First-principles data

crystal  system  method  largest displacement of a host atom [Å]  strain energy of the host lattice [eV]
atomic N on the ferromagnetic Ni(111) surface  2.1 N atoms/nm², most stable site  rev-vdW-DF2  0.11  0.13